DFT results

freestanding HfO2 membrane with (101) faces and 8 cation layers, derived from the polar oIII polymorph (Pca2_1), polar axis [001], NH3-covered surfaces (3 NH3/36 Å² each) / r²SCAN+rVV10 (remark: not checked against measurements; it may have no barrier to the lower form; only metastable) / average bond length in cation layer 7 from the positive polar surface: 2.116 Å / average bond length in cation layer 8 from the positive polar surface: 2.116 Å
freestanding Hf0.5Zr0.5O2 membrane with (011) faces and 8 cation layers, derived from the polar oIII polymorph (Pca2_1), polar axis c, Hf and Zr in alternate planes, at +3% biaxial strain, with 1 × (OH⁻ added on the positive face and H⁺ added on the negative face) per 40 Å² cell / r²SCAN+rVV10 (remark: not checked against measurements) / average bond length in cation layer 7 from the positive polar surface: 2.159 Å / average bond length in cation layer 8 from the positive polar surface: 2.094 Å
freestanding ZrO2 membrane with (101) faces and 8 cation layers, derived from the polar oIII polymorph (Pca2_1), polar axis [001], NH3-covered surfaces (1 NH3/37 Å² each) / r²SCAN+rVV10 (remark: not checked against measurements; it may have no barrier to the lower form; only metastable) / average bond length in cation layer 7 from the positive polar surface: 2.129 Å / average bond length in cation layer 8 from the positive polar surface: 2.102 Å